Crystal; Symmetry; Functional; Result; measured
CaPO3F; C2/m, monoclinic; r²SCAN; "mass density 2.96 g cm⁻³; cohesion energy 5.55 eV atom⁻¹"; -
Hg3In2Se6; Cm; optB86b-vdW; "mass density 6.73 g cm⁻³; energy relative to the most stable decomposition products 20 meV per atom"; -
AgI; P63/mmc, hexagonal; r2SCAN+D4; "mass density 5.92 g cm⁻³; energy relative to the most stable decomposition products 49 meV per atom"; AgI (cubic): density 5.67 g/cm³
CoWP2; P63/mmc, hexagonal; r²SCAN; "mass density 9.68 g cm⁻³; energy relative to the most stable decomposition products -33 meV per atom; cohesion energy 5.37 eV atom⁻¹; electronic density of states at the Fermi level N(E_F) 0.47 per eV per atom"; -
Ti3FeTe6; P-31m, trigonal; r²SCAN; "mass density 6.29 g cm⁻³; energy relative to the most stable decomposition products 68 meV per atom; cohesion energy 3.91 eV atom⁻¹; electronic density of states at the Fermi level N(E_F) 0.53 per eV per atom"; -
AlZnIr2; P4/mmm, tetragonal; r²SCAN; "mass density 14.72 g cm⁻³; energy relative to the most stable decomposition products 25 meV per atom; cohesion energy 5.47 eV atom⁻¹; electronic density of states at the Fermi level N(E_F) 0.23 per eV per atom"; -
AuCsI2; Pnma, orthorhombic; r2SCAN+rVV10; "mass density 5.61 g cm⁻³; energy relative to the most stable decomposition products 74 meV per atom; cohesion energy 2.76 eV atom⁻¹"; -
PbBaLi2; Pmmn, orthorhombic; r²SCAN; "mass density 5.09 g cm⁻³; energy relative to the most stable decomposition products -35 meV per atom; cohesion energy 2.54 eV atom⁻¹; electronic density of states at the Fermi level N(E_F) 0.08 per eV per atom"; -
GaPO4; P21/c; r²SCAN; "mass density 3.49 g cm⁻³; energy relative to the most stable decomposition products 36 meV per atom; cohesion energy 5.21 eV atom⁻¹"; GaPO4 (trigonal (quartz form), P3121): density 3.54 g/cm³ (X-ray density)
orthorhombic Sr2Si; Pnma; r2SCAN+rVV10; "mass density 3.42 g cm⁻³; energy relative to the most stable decomposition products -37 meV per atom; cohesion energy 3.38 eV atom⁻¹"; -
Ba2SnI6; P31m; r2SCAN+rVV10; "mass density 5.42 g cm⁻³; cohesion energy 3.40 eV atom⁻¹"; -
TaO5P; P-4m2, tetragonal; r²SCAN; "mass density 5.91 g cm⁻³; cohesion energy 6.43 eV atom⁻¹"; -